{"formula": "manganese(II) metasilicate", "sg": "R-3", "case": "+1.6% biaxial strain in the (0001) plane", "xc": "DFT (PBEsol)", "remark": "without LO-TO splitting", "highest zone-center phonon [cm-1]": 746}
{"formula": "Mg2AgAlSe4", "sg": "I-42m", "xc": "HISS", "elastic constant C13 [GPa]": 47.02, "elastic constant C33 [GPa]": 66.08, "elastic constant C44 [GPa]": 26.62, "Poisson's ratio (Hill average)": 0.344, "longitudinal speed of sound in a polycrystal [km/s]": 4.420, "transverse speed of sound in a polycrystal [km/s]": 2.155}
{"formula": "BaW2Se6", "sg": "C2/m", "xc": "HISS+SOC", "bulk modulus [GPa]": 44}
{"formula": "Au2SnBi2", "sg": "P21/m", "xc": "SG4", "density of states within about 0.4 eV of the Fermi level [states/eV per atom]": 0.421}
{"formula": "AuHg2AlS4", "sg": "I-42m", "xc": "r2SCAN meta-GGA", "lowest optical phonon at the zone centre (negative if imaginary) [cm⁻¹]": -35.32}
{"formula": "K2V2Br5Cl", "sg": "Amm2", "xc": "r2SCAN meta-GGA", "remark": "not the ground state", "volume [Å³/atom]": 29.5}
{"formula": "La4NiPt3Si4", "sg": "C2", "case": "at 0.5 GPa", "xc": "DFT (PBEsol)", "computed band gap [eV]": 0.00}
{"formula": "Ti6Nb3Ni2Pd", "sg": "Cmmm", "xc": "r2SCAN meta-GGA", "density [g/cm³]": 6.960, "mean distance to the nearest neighbour [Å]": 2.684, "lattice constant a [Å]": 4.434, "lattice constant b [Å]": 13.31, "lattice constant c [Å]": 6.386, "mean distance from Pd to its 8 nearest neighbours [Å]": 2.711}
{"formula": "Rb2AsOF5", "sg": "I4mm", "case": "+1% biaxial strain in the (110) plane, other dimensions held", "xc": "SCAN", "computed smallest direct gap [eV]": 4.066}
{"formula": "Sc2PdAg", "sg": "Fm-3m", "xc": "DFT (PBEsol)", "density of states within about 0.2 eV of the Fermi level [states/eV per atom]": 0.798, "mean Fermi velocity [10⁵ m/s]": 4.762, "shear modulus (Hill average) [GPa]": 35.37, "Young's modulus (Hill average) [GPa]": 95.69, "elastic constant C11 [GPa]": 144.4, "elastic constant C12 [GPa]": 90.23}
{"formula": "ZrMo2S8", "sg": "P-3m1", "xc": "r²SCAN+D3(BJ)", "remark": "without LO-TO splitting", "highest zone-center phonon [cm-1]": 545}
{"formula": "ZnRh3", "sg": "P-6m2", "xc": "DFT (PBEsol)", "formation energy [eV/atom]": -0.10}
{"formula": "HfAuAl", "sg": "P63/mmc", "case": "on the lattice of NbAuAl", "xc": "r²SCAN+rVV10", "density of states within about 0.2 eV of the Fermi level [states/eV per atom]": 0.696}
{"formula": "RuAl2", "sg": "Fddd", "case": "+0.75% uniaxial strain along [010]", "xc": "DFT-LDA", "lowest optical phonon at the zone centre (negative if imaginary) [cm⁻¹]": 135.5}
{"formula": "Sr2TeCl2", "sg": "P-3m1", "xc": "DFT-LDA", "computed band gap [eV]": 2.86}
{"formula": "Ga2Al2P3As", "sg": "R3m", "xc": "r2SCAN meta-GGA", "formation energy [eV/atom]": -0.60}
{"formula": "Rh4Bi4Se3S", "sg": "R3", "xc": "evGW0@PBEsol", "computed band gap [eV]": 0.69}
{"formula": "HgPbSe2", "sg": "P-4m2", "case": "+1% biaxial strain in the (110) plane", "xc": "M11", "computed band gap [eV]": 4.59}
{"formula": "Au3InSnBi", "sg": "R3", "case": "+3.6% shear strain between [11-20] and [1-100]", "xc": "r2SCAN meta-GGA", "remark": "without LO-TO splitting", "highest zone-center phonon [cm-1]": 147}
{"formula": "niobium diphosphide", "sg": "C2/m", "case": "+1.2% uniaxial strain along [010]", "xc": "MS0", "computed band gap [eV]": 0.00}
{"formula": "Ca2Bi3", "sg": "C2/m", "xc": "r2SCAN meta-GGA", "volume [Å³/atom]": 32.4}
{"formula": "InAsO2", "sg": "R-3m", "xc": "HSE06 hybrid DFT", "remark": "without LO-TO splitting", "highest zone-center phonon [cm-1]": 579}
{"formula": "ordered In0.5Al0.5Bi", "sg": "I-42d", "xc": "HSE06 hybrid DFT", "formation energy [eV/atom]": -0.05}
{"formula": "AgSn2", "sg": "Fm-3m", "case": "+1.6% biaxial strain in the (111) plane, other dimensions held", "xc": "DFT (PBEsol)", "lowest optical phonon at the zone centre (negative if imaginary) [cm⁻¹]": 84.78}